DFT results

reaction Mo((CH3)3CN)2Cl2(g) + 2/3 NH3(g) → Mo(s) + 2 CH3C(CH2)CH3(g) + H2(g) + 4/3 N2(g) + 2 HCl(g) by CCSD(T) with measured sublimation enthalpies → reaction enthalpy at 298 K 1.77 eV
Ru(PF$_{3}$)$_{5}$(g) + 5 N$_{2}$O(g) → Ru(s) + 5 POF$_{3}$(g) + 5 N$_{2}$(g) by ωB97M-V with measured sublimation enthalpies (remark: this method missed its lab check) → reaction enthalpy at 298 K -17.02 eV
reaction Rh(MeCp)(chd)(g) + 1/4 CH3CH2OH(g) → Rh(s) + C6H6(g) + 1/4 CH2CO(g) + 3 C2H2(g) + 2 H2(g), chd: 1,3-cyclohexadiene by ωB97M(2) with measured sublimation enthalpies (remark: the same calculation in ωB97M-V missed its lab check) → reaction enthalpy at 298 K 6.86 eV